Calculated properties

r2SCAN+rVV10 predicts that the band of the bend of OH bonded to Si (mixed with the motion of the slab's own bonds; the higher in wavenumber of 2 such; one mode per cell) at the reacting site before the step O-H* + SiMe3Cl → O-SiMe2Cl* + CH4 on amorphous SiO2 with 4.1 OH/nm² (1.5 nm² cell) (remark: one small patch, and a learned potential made the glass; less sure, as it couples to atoms that were held) has a proportion of the band due to the named motion of 66 %.